4H-SiC, gold incorporated on the carbon sublattice (Au_C), 4H polytype, C(h) site, q = +3, no phonon-carrier scattering, defect concentration 1×10²⁰ cm⁻³, directionally averaged | r2SCAN + T-matrix and Boltzmann transport (remark: this method missed its lab check on dopants that give free carriers; the defect's scattering is probably a little low) | lattice thermal conductivity at 200 K: 160 W/(m K) | lattice thermal conductivity at 400 K: 107 W/(m K) | lattice thermal conductivity at 600 K: 81.3 W/(m K)
c-In2O3, magnesium interstitial (Mg_i), q = +2, defect density 1×10²⁰ cm⁻³, without phonon-carrier scattering | PBEsol (partly with r2SCAN force constants) + T-matrix and Boltzmann transport (remark: the same calculation in r2SCAN missed its lab check on dopants that give free carriers; the defect's scattering is probably a little low) | lattice thermal conductivity at 200 K: 17.4 W/(m K) | lattice thermal conductivity at 400 K: 8.21 W/(m K) | lattice thermal conductivity at 600 K: 5.64 W/(m K)
C [Fd-3m, cubic], hydrogen interstitial (H_i), charge state q = 0, spin S = 1/2, defect density 1×10²⁰ cm⁻³ | HSE06 (partly with r2SCAN force constants) + T-matrix and Boltzmann transport (remark: the same calculation in r2SCAN missed its lab check; leaves out scattering by the defect's spin or reorientation; from a small supercell, whose images affect the defect strongly) | lattice thermal conductivity at 200 K: 2950 W/(m K) | lattice thermal conductivity at 400 K: 954 W/(m K) | lattice thermal conductivity at 600 K: 681 W/(m K)
zinc-blende AlAs [F-43m], Ta on Al's site, neutral, 2 unpaired electrons, 1e20 defects/cm³ | r2SCAN + T-matrix and Boltzmann transport (remark: this method missed its lab check; leaves out scattering by the defect's spin or reorientation) | lattice thermal conductivity at 200 K: 40.6 W/(m K) | lattice thermal conductivity at 400 K: 25.2 W/(m K) | lattice thermal conductivity at 600 K: 18.6 W/(m K)
BN [F-43m], Fe on B's site, neutral, 5 unpaired electrons, 1e20 defects/cm³ | r2SCAN + T-matrix and Boltzmann transport (remark: this method missed its lab check; leaves out scattering by the defect's spin or reorientation) | lattice thermal conductivity at 200 K: 537 W/(m K) | lattice thermal conductivity at 400 K: 303 W/(m K) | lattice thermal conductivity at 600 K: 255 W/(m K)
GaAs, carbon incorporated on the gallium sublattice (C_Ga), q = +1, defect density 1×10²⁰ cm⁻³, without phonon-carrier scattering | r2SCAN + T-matrix and Boltzmann transport (remark: this method missed its lab check on dopants that give free carriers; the defect's scattering is probably a little low) | lattice thermal conductivity at 200 K: 43.3 W/(m K) | lattice thermal conductivity at 400 K: 22.9 W/(m K) | lattice thermal conductivity at 600 K: 15.5 W/(m K)
AlN, selenium incorporated on the nitrogen sublattice (Se_N), direction-averaged, q = -1, n_def = 1e20 cm⁻³, carrier-phonon scattering not included | HSE06 (partly with r2SCAN force constants) + T-matrix and Boltzmann transport (remark: the same calculation in r2SCAN missed its lab check on dopants that give free carriers; the defect's scattering is probably a little low) | lattice thermal conductivity at 200 K: 164 W/(m K) | lattice thermal conductivity at 400 K: 91.9 W/(m K) | lattice thermal conductivity at 600 K: 68.0 W/(m K)
cubic BAs [F-43m], Ru on B's site, charge +1, no free-carrier scattering, 1e20 defects/cm³ | HSE06 (partly with r2SCAN force constants) + T-matrix and Boltzmann transport (remark: the same calculation in r2SCAN missed its lab check on dopants that give free carriers; from a small supercell, whose images affect the defect strongly) | lattice thermal conductivity at 200 K: 201 W/(m K) | lattice thermal conductivity at 400 K: 137 W/(m K) | lattice thermal conductivity at 600 K: 111 W/(m K)
α-Ga2O3, sodium incorporated on the gallium sublattice (Na_Ga), direction-averaged, q = -2, n_def = 1e20 cm⁻³, carrier-phonon scattering not included | PBEsol (partly with r2SCAN force constants) + T-matrix and Boltzmann transport (remark: the same calculation in r2SCAN missed its lab check on dopants that give free carriers; the defect's scattering is probably a little low) | lattice thermal conductivity at 200 K: 23.3 W/(m K) | lattice thermal conductivity at 400 K: 10.4 W/(m K) | lattice thermal conductivity at 600 K: 6.84 W/(m K)
zinc blende AlP [F-43m, cubic], antimony incorporated on the phosphorus sublattice (Sb_P), charge q = 0, n_def = 1×10²⁰ cm⁻³ | r2SCAN + T-matrix and Boltzmann transport (remark: this method missed its lab check) | lattice thermal conductivity at 200 K: 61.6 W/(m K) | lattice thermal conductivity at 400 K: 36.2 W/(m K) | lattice thermal conductivity at 600 K: 25.9 W/(m K)
Si, substitutional gadolinium impurity (Gd_Si), 1E20 defects/cm3 of charge +1, Gd relaxes away from the ideal site, phonon scattering by carriers not included | r2SCAN + T-matrix and Boltzmann transport (remark: this method missed its lab check on dopants that give free carriers) | lattice thermal conductivity at 200 K: 57.7 W/(m K) | lattice thermal conductivity at 400 K: 37.5 W/(m K) | lattice thermal conductivity at 600 K: 29.1 W/(m K)
InAs, phosphorus incorporated on the arsenic sublattice (P_As), charge q = 0, n_def = 1×10²⁰ cm⁻³ | PBEsol (partly with r2SCAN force constants) + T-matrix and Boltzmann transport (remark: the same calculation in r2SCAN missed its lab check; the host's gap nearly or wholly closes in this functional) | lattice thermal conductivity at 200 K: 30.3 W/(m K) | lattice thermal conductivity at 400 K: 13.1 W/(m K) | lattice thermal conductivity at 600 K: 7.87 W/(m K)
zinc blende Ge0.5Si0.5, ruthenium incorporated on the silicon sublattice (Ru_Si), ordered structure, neutral charge state, defect concentration 1×10²⁰ cm⁻³ | PBEsol (partly with r2SCAN force constants) + T-matrix and Boltzmann transport (remark: the same calculation in r2SCAN missed its lab check; from a small supercell, whose images affect the defect strongly; the real, disordered material conducts heat much less well) | lattice thermal conductivity at 200 K: 68.5 W/(m K) | lattice thermal conductivity at 400 K: 38.2 W/(m K) | lattice thermal conductivity at 600 K: 27.6 W/(m K)
InP, oxygen incorporated on the phosphorus sublattice (O_P), charge state q = 0, spin S = 1/2, defect density 1×10²⁰ cm⁻³ | HSE06 (partly with r2SCAN force constants) + T-matrix and Boltzmann transport (remark: the same calculation in r2SCAN missed its lab check; leaves out scattering by the defect's spin or reorientation) | lattice thermal conductivity at 200 K: 69.7 W/(m K) | lattice thermal conductivity at 400 K: 35.4 W/(m K) | lattice thermal conductivity at 600 K: 22.7 W/(m K)
wurtzite ZnO [P63mc], interstitial Li, charge +1, no free-carrier scattering, 1e20 defects/cm³, averaged over directions | r2SCAN + T-matrix and Boltzmann transport (remark: this method missed its lab check on dopants that give free carriers; the defect's scattering is probably a little low) | lattice thermal conductivity at 200 K: 56.8 W/(m K) | lattice thermal conductivity at 400 K: 27.0 W/(m K) | lattice thermal conductivity at 600 K: 17.2 W/(m K)
alpha-Al2O3, chlorine incorporated on the oxygen sublattice (Cl_O), direction-averaged, q = +1, n_def = 1e20 cm⁻³, carrier-phonon scattering not included | r2SCAN + T-matrix and Boltzmann transport (remark: this method missed its lab check on dopants that give free carriers; the defect's scattering is probably a little low) | lattice thermal conductivity at 200 K: 60.5 W/(m K) | lattice thermal conductivity at 400 K: 24.2 W/(m K) | lattice thermal conductivity at 600 K: 16.0 W/(m K)
ZnInGaO4 [R3m], Co on Ga's site, ordered model, neutral, 2 unpaired electrons, 1e20 defects/cm³, averaged over directions | PBEsol (partly with r2SCAN force constants) + T-matrix and Boltzmann transport (remark: the same calculation in r2SCAN missed its lab check; leaves out scattering by the defect's spin or reorientation; the real, disordered material conducts heat much less well) | lattice thermal conductivity at 200 K: 39.5 W/(m K) | lattice thermal conductivity at 400 K: 15.9 W/(m K) | lattice thermal conductivity at 600 K: 9.89 W/(m K)
GaP, cobalt incorporated on the gallium sublattice (Co_Ga), 1 × 10^20 defects per cm^3, each with charge -1 and 3 unpaired electrons, no phonon scattering by free carriers | HSE06 (partly with r2SCAN force constants) + T-matrix and Boltzmann transport (remark: the same calculation in r2SCAN missed its lab check on dopants that give free carriers; the defect's scattering is probably a little low; leaves out scattering by the defect's spin or reorientation; the change in the bonds probably reaches beyond the atoms calculated) | lattice thermal conductivity at 200 K: 138 W/(m K) | lattice thermal conductivity at 400 K: 66.8 W/(m K) | lattice thermal conductivity at 600 K: 42.4 W/(m K)
MgO [Fm-3m], Ag on Mg's site, charge -1, no free-carrier scattering, 1e20 defects/cm³ | HSE06 (partly with r2SCAN force constants) + T-matrix and Boltzmann transport (remark: the same calculation in r2SCAN missed its lab check on dopants that give free carriers; the defect's scattering is probably a little low) | lattice thermal conductivity at 200 K: 57.1 W/(m K) | lattice thermal conductivity at 400 K: 31.2 W/(m K) | lattice thermal conductivity at 600 K: 20.7 W/(m K)
AlSb, indium incorporated on the aluminum sublattice (In_Al), charge q = 0, n_def = 1×10²⁰ cm⁻³ | r2SCAN + T-matrix and Boltzmann transport (remark: this method missed its lab check) | lattice thermal conductivity at 200 K: 43.7 W/(m K) | lattice thermal conductivity at 400 K: 24.7 W/(m K) | lattice thermal conductivity at 600 K: 16.9 W/(m K)
wurtzite BeO, nitrogen incorporated on the oxygen sublattice (N_O), direction-averaged, q = -1, n_def = 1e20 cm⁻³, carrier-phonon scattering not included | r2SCAN + T-matrix and Boltzmann transport (remark: this method missed its lab check on dopants that give free carriers; the defect's scattering is probably a little low; the change in the bonds probably reaches beyond the atoms calculated) | lattice thermal conductivity at 200 K: 548 W/(m K) | lattice thermal conductivity at 400 K: 206 W/(m K) | lattice thermal conductivity at 600 K: 125 W/(m K)
monoclinic HfO2 [P2_1/c, monoclinic], titanium incorporated on the hafnium sublattice (Ti_Hf), neutral defects, 1 × 10²⁰ cm⁻³, directionally averaged | HSE06 (partly with r2SCAN force constants) + T-matrix and Boltzmann transport (remark: the same calculation in r2SCAN missed its lab check; the host's anharmonic force constants fit less well than usual) | lattice thermal conductivity at 200 K: 18.9 W/(m K) | lattice thermal conductivity at 400 K: 9.01 W/(m K) | lattice thermal conductivity at 600 K: 6.12 W/(m K)